Computed values

Calculations on CoNi4Al5 (#83) with EAM (force field) yield a min. optical phonon freq. at Γ (imag. as negative) of 131.0 cm⁻¹.
Calculations on In2PSb (#156) with DFT-PBE yield a min. optical phonon freq. at Γ (imag. as negative) of 35.91 cm⁻¹.
With SevenNet-0+D3(BJ) (machine-learned potential), we obtain for HfZrSn2S8 (Pm) a min. optical phonon freq. at Γ (imag. as negative) of 46.93 cm⁻¹.
Calculations on AuCuSn8 (#21) with MACE-MPA-0 (machine-learned potential) yield a min. optical phonon freq. at Γ (imag. as negative) of 19.42 cm⁻¹.
Calculations on CrSn2 (#180) with PET-OMat-S (machine-learned potential) yield a min. optical phonon freq. at Γ (imag. as negative) of 31.42 cm⁻¹.
With PET-OMat-S (machine-learned potential), we obtain for AuCuSnBi (#156) a min. optical phonon freq. at Γ (imag. as negative) of 61.60 cm⁻¹.
With PET-MAD-S 1.6 (machine-learned potential), we obtain for Ag2PdSn (#59) a min. optical phonon freq. at Γ (imag. as negative) of 52.83 cm⁻¹.
Calculations on HfTiGeSi3 (#5) with PET-OMat-S (machine-learned potential) yield a min. optical phonon freq. at Γ (imag. as negative) of 119.1 cm⁻¹.
With PET-OMat-S (machine-learned potential), we obtain for Ba2TiMnSb4 (I-4m2) a min. optical phonon freq. at Γ (imag. as negative) of -83.14 cm⁻¹.
With PET-OMat-S+D3(BJ) (machine-learned potential), we obtain for InGaSeTe (#160) a min. optical phonon freq. at Γ (imag. as negative) of 39.64 cm⁻¹.
With DFT-PBEsol, we obtain for LaSi2TaO8 (#119) a min. optical phonon freq. at Γ (imag. as negative) of 86.95 cm⁻¹ and an average ε_∞ of 4.292.
With PET-OMAD-S (machine-learned potential), we obtain for Mg2Sn2As3 (#160) a min. optical phonon freq. at Γ (imag. as negative) of 38.05 cm⁻¹.
With MACE-MPA-0 (machine-learned potential), we obtain for LaYSb2 (#166) a min. optical phonon freq. at Γ (imag. as negative) of 101.2 cm⁻¹.
Calculations on PdAuCu2Sn2 (#107) with PET-OMAD-S (machine-learned potential) yield a min. optical phonon freq. at Γ (imag. as negative) of 49.79 cm⁻¹.
With DFT-PBE, we obtain for CoCu (#194) a min. optical phonon freq. at Γ (imag. as negative) of 86.00 cm⁻¹.
Calculations on WGeSi (#65) with MACE-MPA-0 (machine-learned potential) yield a min. optical phonon freq. at Γ (imag. as negative) of 115.9 cm⁻¹.